SevenNet-l3i5 (machine-learned potential) predicts that Sc3InAl2N6 (space group Cm, #8) (-0.75% biaxial strain in the (001) plane) has a strain energy Es of 1.621 meV atom⁻¹ and a mean in-plane normal stress in the tension-positive convention of -3.232 GPa. PET-OMat-S (machine-learned potential) predicts that rutile titania (+2.4% biaxial strain in the (001) plane, other dimensions held) has a strain energy Es of 15.24 meV atom⁻¹ and a mean in-plane normal stress in the tension-positive convention of 8.769 GPa. PET-MAD-S 1.6 (machine-learned potential) gives CuAlGeSe4 (space group I-4, #82) (-1% biaxial strain in the (100) plane) a strain energy Es of 1.013 meV atom⁻¹ and a mean in-plane normal stress in the tension-positive convention of -0.701 GPa. SevenNet-0 (machine-learned potential) predicts that HfWTi2C4 (space group C2/m, #12) (+1.8% shear strain between [100] and [010]) has a strain energy Es of 1.620 meV atom⁻¹ and a shearing stress of 2.658 GPa. PET-OMAD-S (machine-learned potential) predicts that Al3PAs2 (space group P3m1, #156) (+2.4% biaxial strain in the (0001) plane, other dimensions held) has a strain energy Es of 13.43 meV atom⁻¹ and a mean in-plane normal stress in the tension-positive convention of 3.880 GPa. rev-vdW-DF2 gives PbZnSSe (space group P3m1, #156) (+3% uniaxial strain along [0001], other dimensions held) a strain energy Es of 0.545 meV atom⁻¹ and a uniaxial stress σ (positive in tension) of 0.363 GPa. DFT-PBEsol predicts that BaPbHf2O6 (space group P4/mmm) (+5.4% shear strain between [100] and [001]) has a strain energy Es of 10.30 meV atom⁻¹ and a shearing stress of 4.365 GPa. PET-MAD-S 1.6 (machine-learned potential) gives L12 LaSn3 (space group Pm-3m) (+0.75% uniaxial strain along [001]) a strain energy Es of 0.265 meV atom⁻¹ and a uniaxial stress σ (positive in tension) of 0.357 GPa. CHGNet 0.3.0 (machine-learned potential) gives In2AlAsSb2 (space group Pm) (+0.5% biaxial strain in the (010) plane) a strain energy Es of 0.175 meV atom⁻¹ and a mean in-plane normal stress in the tension-positive convention of 0.134 GPa. rSCAN predicts that a two-dimensional structure of GST-124 (GeSb2Te4) (+0.5% uniaxial strain in its plane, at right angles to a shortest lattice vector) has a strain energy Es of 0.094 meV atom⁻¹ and an in-plane uniaxial stress (+ tensile, − compressive) of 0.357 N/m. rigid-ion Morse (force field) predicts that ilmenite-type nickel titanium oxide (+1.2% uniaxial strain along [1-100]) has a strain energy Es of 1.191 meV atom⁻¹ and a uniaxial stress σ (positive in tension) of 3.074 GPa. TPSS predicts that zinc-blende boron monoarsenide (+1.12% shear strain between [001] and [110]) has a strain energy Es of 0.789 meV atom⁻¹ and a shearing stress of 1.623 GPa. DFT-PBEsol predicts that silicon dioxide (SiO2) (space group P6222, #180) (+1.5% shear strain between [1-100] and [11-20]) has a strain energy Es of 0.533 meV atom⁻¹ and a shearing stress of 0.828 GPa. DFT (LDA) gives TiSiO4 (space group Cmmm) (+2% uniaxial strain along [001]) a strain energy Es of 5.049 meV atom⁻¹ and a uniaxial stress σ (positive in tension) of 8.971 GPa. PET-OMAD-S (machine-learned potential) predicts that HgZnS2 (space group P2, #3) (-1.2% uniaxial strain along [001]) has a strain energy Es of 0.546 meV atom⁻¹ and a uniaxial stress σ (positive in tension) of -0.751 GPa. PET-MAD-S 1.6+D3(BJ) (machine-learned potential) gives Zr3GeO8 (space group Pmmm, #47) (+1% uniaxial strain along [010]) a strain energy Es of 1.358 meV atom⁻¹ and a uniaxial stress σ (positive in tension) of 3.582 GPa.